Calculated properties

otherwise chlorine-terminated Si(001)-2×1 surface, reaction C2H2(g) → C2H2* (addition to dangling bonds; one C atom bonds to each site) at the two atoms of one dimer (bare Si and bare Si), 2.36 nm² cell / rev-vdW-DF2//r2SCAN+rVV10 (remark: not checked against measurements) / pre-reaction adsorption energy (negative = energetically favorable) -0.78 eV / reaction energy relative to the separated reactants -3.05 eV
β-Si3N4(0001) functionalized with 6.0 NH2 and 6.0 NH per square nanometer, reaction B-N-H* + SiH2Cl2 → B-N-SiH2Cl* + HCl (next cycle's ligand exchange; following N-H* + BCl3 → N-BCl2* + HCl and then N-BCl2* + NH3 → N-BCl(NH2)* + HCl and then N-BCl(NH2)* + NH3 → N-B(NH2)2* + HCl; the grafted B is bonded to one NH of the surface), 1.50 nm² cell / r2SCAN+rVV10 (remark: not checked against measurements) / pre-reaction adsorption energy (negative = energetically favorable) -0.67 eV / energy of reaction ΔE_r (reactants and products both separated) 0.24 eV / reaction energy at the best site found, after byproduct desorption and relative to the separated reactants 0.13 eV / reaction energy ΔE from non-interacting reactants to adsorbed products, desorption not included -0.96 eV / ΔE_des (gaseous product) 1.20 eV
otherwise clean InP(111)A-(2×2), reaction H2(g) + Cl* → H* + HCl(g) (exchange with a surface group; the molecule's H atom bonds to the surface group's Cl atom, and the rest of the molecule stays on the surface) at a surface In atom, a neighbouring P bears H, 1.80 nm² cell / ωB97M-V//r2SCAN+rVV10 (remark: not checked against measurements; that state lies past the path's highest saddle) / ΔE_ads before reaction (negative if bound) -0.12 eV
(101)-oriented alpha-cristobalite SiO2 with a silanol number of 4.9 OH/nm2 (all single silanols), reaction O-AlMe2* + H2 → O-AlHMe* + CH4 (co-reactant's ligand exchange; following O-H* + AlMe3 → O-AlMe2* + CH4; the grafted Al is bonded to one O and one OH of the surface), 1.63 nm² cell / HSE06-D3(BJ)//r2SCAN+rVV10 with a CCSD(T) cluster correction (remark: not checked against measurements) / pre-reaction adsorption energy (negative = energetically favorable) -0.06 eV / energy of reaction ΔE_r (reactants and products both separated) -0.22 eV / reaction energy ΔE from non-interacting reactants to adsorbed products, desorption not included 0.31 eV
adsorbate-free anatase TiO2(101), reaction SiH3(NiPr2) → SiH3* + NiPr2* (dissociative adsorption), 1.16 nm² cell / HSE06-D3(BJ)//r2SCAN+rVV10 (remark: not checked against measurements) / pre-reaction adsorption energy (negative = energetically favorable) -1.08 eV / reaction energy relative to the separated reactants -1.19 eV / ΔE_rxn relative to the separated reactants, best site found -1.29 eV
otherwise hydrogen-covered AlN(0001) surface, reaction GeH4(g) + NH2* → NH(GeH3)* + H2(g) (exchange with a surface group; the two bonds swap partners) at a surface Al atom, H on three top atoms in four, a neighbouring Al bears H, 1.00 nm² cell / rev-vdW-DF2//r2SCAN+rVV10 (remark: not checked against measurements; the surface rearranged as it relaxed) / ΔE_ads before reaction (negative if bound) -0.77 eV / E_rxn (separated products vs. separated reactants) 0.29 eV / product-complex energy relative to the separated reactants (products adsorbed, not yet desorbed) -0.02 eV / energy required to desorb the gaseous product 0.31 eV
unpassivated W(110) surface, reaction Ni(CO)4 → Ni(CO)3* + CO* (dissociative adsorption), 1.13 nm² cell / rev-vdW-DF2//r2SCAN+rVV10 (remark: not checked against measurements) / ΔE_ads before reaction (negative if bound) -4.56 eV / reaction energy relative to the separated reactants -4.50 eV / ΔE_rxn from the separated reactants to the product, at the most favourable site found -4.76 eV
H-covered In0.5Ga0.5P(001), 2×2 reconstructed, reaction Ga(C2H5)3(g) + H* → Ga(C2H5)2* + C2H6(g) (exchange with a surface group; the molecule's C atom bonds to the surface group's H atom, and the rest of the molecule stays on the surface) at a surface P atom, one H on each dimer, 1.28 nm² cell / ωB97M-V//r2SCAN+rVV10 (remark: not checked against measurements; one random arrangement of the alloy) / ΔE_ads before reaction (negative if bound) -1.37 eV / E_rxn (separated products vs. separated reactants) -1.21 eV / product-complex energy relative to the separated reactants (products adsorbed, not yet desorbed) -1.60 eV / energy required to desorb the gaseous product 0.38 eV
Ge(111) surface with each topmost Ge atom bonded to one H atom, etch step (*Ge)SiBr3 + HCl(g) → *GeH + SiBr3Cl(g) (HCl breaking the last Si-Ge back bond), 1.25 nm² cell / r2SCAN+rVV10 (remark: not checked against measurements) / energy of adsorption before reaction (negative = favourable) -0.21 eV / energy of reaction for infinitely separated reactants and products -0.24 eV / adsorbed product complex energy with respect to the isolated reactants -0.55 eV / E_des of the gaseous product 0.31 eV
a-HfO2 surface with an areal OH density of 6.7 × 10¹⁴ cm⁻², reaction O-H* + Si2Cl6 → O-Si(SiCl3)Cl2* + HCl (first ligand exchange; SiCl3 = trichlorosilyl), 1.19 nm² cell / RPBE//r2SCAN+rVV10 (remark: not checked against measurements; one patch of a glass that a learned potential made) / pre-reaction adsorption energy (negative = energetically favorable) 0.25 eV / reaction energy at the best site found, after byproduct desorption and relative to the separated reactants 0.08 eV
hydroxylated α-Al2O3(0001), with 15.3 bridging OH per nm², reaction O-H* + B(OEt)3 → O-B(OEt)2* + EtOH (first ligand exchange), 1.37 nm² cell / HSE06-D3(BJ)//r2SCAN+rVV10 (remark: not checked against measurements) / pre-reaction adsorption energy (negative = energetically favorable) -1.05 eV / energy of reaction ΔE_r (reactants and products both separated) -0.29 eV / reaction energy ΔE from non-interacting reactants to adsorbed products, desorption not included -1.10 eV / ΔE_des (gaseous product) 0.81 eV
MgCl2(10-14), ligand transfer Cl* + HI → I* + HCl, which hands I to a top Mg atom (originally bonded to 5 Cl), 1.56 nm² cell / rev-vdW-DF2//r2SCAN+rVV10 (remark: not checked against measurements) / adsorption energy of the reactant in the initial state, negative when bound -0.27 eV / reaction energy at infinite separation of both reactants and products 0.15 eV / final-state energy before desorption, relative to the separated reactants 0.32 eV
H-covered GaN(000-1), reaction SiH2(g) + H* → SiH3* (insertion in a surface bond) at a surface N atom, H on three top atoms in four, 1.05 nm² cell / ωB97M-V//r2SCAN+rVV10 (remark: not checked against measurements; a structure isn't fully relaxed) / ΔE_ads before reaction (negative if bound) -2.72 eV / reaction energy relative to the separated reactants -3.04 eV
LiF(100), ligand transfer F* + Hacac → acac* + HF, which hands acac to a top Li atom (originally bonded to 5 F), 1.18 nm² cell / HSE06-D3(BJ)//r2SCAN+rVV10 (remark: not checked against measurements) / adsorption energy of the reactant in the initial state, negative when bound -0.79 eV
α-AlF3(01-12) at its fivefold-coordinated site, ligand transfer F* + SOCl2 → Cl* + SOFCl, which hands Cl to a top Al atom (originally bonded to 5 F), 1.92 nm² cell / RPBE//r2SCAN+rVV10 (remark: not checked against measurements) / adsorption energy of the reactant in the initial state, negative when bound -0.37 eV / final-state energy before desorption, relative to the separated reactants 0.94 eV
clean InN (10-10) facet, reaction C3H8(g) → CH(CH3)2* + H* (dissociative adsorption; CH(CH3)2 goes to the In atom and H to the N atom) at two top atoms that face each other across a trough (bare In and bare N), 1.61 nm² cell / r2SCAN+rVV10 (remark: not checked against measurements) / ΔE_ads before reaction (negative if bound) -0.50 eV / reaction energy relative to the separated reactants -1.23 eV